We ran HSE06 hybrid DFT on Au on Si's site in 4H-SiC (P63mc) (4H polytype, charge -1, spin 1, on the hexagonal site of Si, about Cs symmetry, nucleus: Au with 4 C at 2.13 to 2.14 Å, part of the defect and with the most spin) (remark: transition-metal guests' couplings missed their lab check; the ground state is unsure; the orbital term is left out, and may be large) and found that its ¹⁹⁷Au Fermi contact term a_iso is -68.2 MHz and its ¹⁹⁷Au hyperfine anisotropy parameter (A∥ − a_iso)/2 is -11.3 MHz.

We ran HSE06 hybrid DFT on a defect pair of a substitutional tellurium atom and a substitutional gold atom in silicon (charge +1, spin 1, about C3v symmetry, nucleus: Au with 3 Si at 2.40 Å and 1 Te at 2.74 Å, part of the defect and with the most spin) (remark: transition-metal guests' couplings missed their lab check; the ground state is unsure; the orbital term is left out, and may be large) and found that its ¹⁹⁷Au Fermi contact term a_iso is -53.0 MHz and its ¹⁹⁷Au hyperfine anisotropy parameter (A∥ − a_iso)/2 is -11.4 MHz.

When a gold substitutional on indium in cubic indium oxide (charge +1, spin 1/2, on the In site with 6 O at a mean 2.18 Å, about Ci symmetry, nucleus: Au with 6 O at 2.03 to 2.27 Å, part of the defect and with the most spin) is calculated with DD-PBE0 on HSE06 geometries (remark: transition-metal guests' couplings missed their lab check; this charge is never the stable one; the orbital term is left out, and may be large), the ¹⁹⁷Au Fermi contact term a_iso is -41.5 MHz and the ¹⁹⁷Au hyperfine anisotropy parameter (A∥ − a_iso)/2 is 16.6 MHz.

When a gold substitutional on tin in cassiterite (tin dioxide) (charge 0, spin 1/2, about C2h symmetry, nucleus: Au with 6 O at 2.01 to 2.20 Å, part of the defect and with the most spin) is calculated with PBEsol on HSE06 geometries (remark: transition-metal guests' couplings missed their lab check; the orbital term is left out, and may be large), the ¹⁹⁷Au Fermi contact term a_iso is -50.3 MHz and the ¹⁹⁷Au hyperfine anisotropy parameter (A∥ − a_iso)/2 is 18.1 MHz.